formula, theory, remark, result
"Re monomer at an A step, the kind with square microfacets, on Re(0001)", transition-state theory on r²SCAN+rVV10, "this method missed its lab check on barriers; the prefactor is assumed, and may be tenfold off", step-edge exchange rate per path for adatom descent at 100 °C 110 s⁻¹
"Mo/Co(0001) (single adatom, B step, triangular microfacet)", transition-state theory on RPBE, "the same calculation in r2SCAN+rVV10 missed its lab check on barriers; the search for paths was incomplete; a saddle lies slightly off the traced path; the prefactor is assumed, and may be tenfold off; only a scale, as the barrier is under 3 kT", step-edge exchange rate per path for adatom descent at 250 °C 2e+11 s⁻¹; step-edge exchange rate per path for adatom descent at 400 °C 3.7e+11 s⁻¹
"Mo/Nb(110), single adatom at a close-packed step", transition-state theory on r²SCAN+rVV10 with PBEsol's prefactor, "this method missed its lab check on barriers; the adatom is metastable, as it's lower once it enters or rearranges the surface; the slab's magnetism may be an artefact; the prefactor is assumed, and may be tenfold off; only a scale, as the barrier is under 3 kT", step-edge exchange rate per path for adatom descent at 400 °C 8.9e+10 s⁻¹